First-principles data

When Y2Ir2In in Immm is calculated with r²SCAN, the elastic tensor component C11 is 194 GPa, the elastic tensor component C12 is 110 GPa, the elastic tensor component C13 is 88.4 GPa, the elastic tensor component C22 is 231 GPa, the elastic tensor component C23 is 64.5 GPa and the elastic tensor component C33 is 157 GPa.
We ran r²SCAN+rVV10 on Re₃Se₄Cl in P1̄, triclinic and found that its elastic tensor component C45 is -3.1 GPa, its elastic tensor component C46 is -0.9 GPa and its elastic tensor component C56 is -3.7 GPa.
We ran r²SCAN on YNiSi3 in Cmmm and found that its elastic tensor component C44 is 90.5 GPa, its elastic tensor component C55 is 79.5 GPa and its elastic tensor component C66 is 103 GPa.
When La2RuPt3Ga4 in P-4m2 is calculated with r²SCAN, the elastic tensor component C11 is 181 GPa, the elastic tensor component C12 is 106 GPa, the elastic tensor component C13 is 106 GPa, the elastic tensor component C33 is 178 GPa, the elastic tensor component C44 is 39.6 GPa and the elastic tensor component C66 is 33.7 GPa.
When MgIn₃Ga in P1̄, triclinic is calculated with r²SCAN, the elastic tensor component C45 is 0.1 GPa, the elastic tensor component C46 is 0.3 GPa and the elastic tensor component C56 is -1.6 GPa.
When Sr₄InO₅ in I4, tetragonal is calculated with r²SCAN, the elastic tensor component C11 is 158 GPa, the elastic tensor component C12 is 58.7 GPa, the elastic tensor component C13 is 57.9 GPa, the elastic tensor component C33 is 148 GPa, the elastic tensor component C44 is 45.8 GPa and the elastic tensor component C66 is 43.6 GPa.
When K₂BeTe₂ in Ibam, orthorhombic is calculated with r²SCAN+rVV10, the elastic tensor component C44 is 4.8 GPa, the elastic tensor component C55 is 11.2 GPa and the elastic tensor component C66 is 8.0 GPa.
We ran r²SCAN on HfZrTiNi4As4 in Pm and found that its elastic tensor component C46 is -0.1 GPa.
When C₂₀H₁₈Fe₃N₄O₁₈ in P1̄, triclinic is calculated with r²SCAN+rVV10, the elastic tensor component C24 is 2.0 GPa, the elastic tensor component C25 is 3.4 GPa, the elastic tensor component C26 is 2.7 GPa, the elastic tensor component C34 is -3.6 GPa, the elastic tensor component C35 is 5.4 GPa and the elastic tensor component C36 is -1.1 GPa.
We ran r²SCAN on Nb2Ni3Rh3 in Pmmm and found that its elastic tensor component C11 is 368 GPa, its elastic tensor component C12 is 182 GPa, its elastic tensor component C13 is 200 GPa, its elastic tensor component C22 is 360 GPa, its elastic tensor component C23 is 189 GPa and its elastic tensor component C33 is 367 GPa.
We ran r²SCAN on YHf2P3 in P-3m1 and found that its elastic tensor component C11 is 230 GPa, its elastic tensor component C12 is 61.7 GPa, its elastic tensor component C13 is 93.4 GPa, its elastic tensor component C33 is 203 GPa, its elastic tensor component C44 is 108 GPa and its elastic tensor component C14 is 38.3 GPa.
We ran r²SCAN on CaAuZnAl₂ in I4mm, tetragonal and found that its elastic tensor component C11 is 124 GPa, its elastic tensor component C12 is 36.1 GPa, its elastic tensor component C13 is 64.9 GPa, its elastic tensor component C33 is 125 GPa, its elastic tensor component C44 is 39.3 GPa and its elastic tensor component C66 is 37.1 GPa.
We ran r²SCAN on Sc₃Mg₁₂Zr in P4/mmm, tetragonal and found that its elastic tensor component C11 is 91.6 GPa, its elastic tensor component C12 is 8.3 GPa, its elastic tensor component C13 is 45.4 GPa, its elastic tensor component C33 is 54.4 GPa, its elastic tensor component C44 is 60.1 GPa and its elastic tensor component C66 is 26.4 GPa.
We ran r²SCAN+rVV10 on IrBi₂ in P2₁/c, monoclinic and found that its elastic tensor component C46 is -22.4 GPa.
We ran r²SCAN+rVV10 on RbBi₂ in Fd3̄m, cubic and found that its elastic tensor component C11 is 49.0 GPa, its elastic tensor component C12 is 26.0 GPa and its elastic tensor component C44 is 10.4 GPa.
When ZnBe₂Te₃ in Cc, monoclinic is calculated with r²SCAN, the elastic tensor component C46 is -9.2 GPa.
When MgTiRuIr in F-43m is calculated with r²SCAN, the elastic tensor component C11 is 323 GPa, the elastic tensor component C12 is 136 GPa and the elastic tensor component C44 is 90.1 GPa.
When Bi₂MgPtO₆ in P2₁/c, monoclinic is calculated with r²SCAN, the elastic tensor component C46 is -0.5 GPa.
We ran r²SCAN on Sc₄Co in I4/m, tetragonal and found that its elastic tensor component C11 is 94.4 GPa, its elastic tensor component C12 is 47.1 GPa, its elastic tensor component C13 is 38.0 GPa, its elastic tensor component C33 is 138 GPa, its elastic tensor component C44 is 42.2 GPa and its elastic tensor component C66 is 37.0 GPa.
We ran r²SCAN on LiTbP4O12 in C2/c and found that its elastic tensor component C46 is 4.1 GPa.
When η-phase Ti₄Fe₂O is calculated with r²SCAN, the elastic tensor component C11 is 313 GPa, the elastic tensor component C12 is 82.5 GPa and the elastic tensor component C44 is 101 GPa.
We ran r²SCAN on Ca₅Ta₄O₁₅ in P3̄c1, trigonal and found that its elastic tensor component C11 is 276 GPa, its elastic tensor component C12 is 107 GPa, its elastic tensor component C13 is 100 GPa, its elastic tensor component C33 is 228 GPa, its elastic tensor component C44 is 64.2 GPa and its elastic tensor component C14 is 4.2 GPa.
We ran r²SCAN on Ta₅Nb₂Pt in C2/m, monoclinic and found that its elastic tensor component C11 is 311 GPa, its elastic tensor component C12 is 166 GPa, its elastic tensor component C13 is 157 GPa, its elastic tensor component C22 is 316 GPa, its elastic tensor component C23 is 160 GPa and its elastic tensor component C33 is 281 GPa.
When Sr₈PdPt₂ in C2/m, monoclinic is calculated with r²SCAN, the elastic tensor component C44 is 10.9 GPa, the elastic tensor component C55 is 15.5 GPa, the elastic tensor component C66 is 16.1 GPa, the elastic tensor component C15 is -4.7 GPa, the elastic tensor component C25 is 2.1 GPa and the elastic tensor component C35 is 0.7 GPa.